Computed values

At the r²SCAN level, Ba4SrHf5O15 (R-3m) shows an avg. Bader vol. (Ba) of 22.1 Å3, an avg. Bader vol. (Sr) of 17.5 Å3, an avg. Bader vol. (Hf) of 9.7 Å3 and an avg. Bader vol. (O) of 13.8 Å3.
According to r²SCAN, Cu3SiSe2S2 (C2, No. 5) has a real permittivity ε′ at 633 nm of 4.4 and an imaginary part of the dielectric constant at a wavelength of 633 nm of 0.52.
At the r²SCAN shifted to the HSE06 gap level, GeRuSe (Pmn21, No. 31) shows a theoretical absorption onset energy minus bandgap of 0.35 eV, a direct-transition absorption onset at α = 10 × 10⁴ cm⁻¹ of 1.85 eV, a coefficient of direct absorption for 589 nm light of 26 per μm and a theoretical maximum power conversion efficiency of a 0.5 μm thick solar cell from direct absorption of 22.5 %.
According to r²SCAN, Ca3CuGa3Si2 (P-62m, No. 189) has an avg. Bader vol. (Ca) of 13.4 Å3, an avg. Bader vol. (Cu) of 19.1 Å3, an avg. Bader vol. (Ga) of 20.9 Å3 and an avg. Bader vol. (Si) of 27.6 Å3.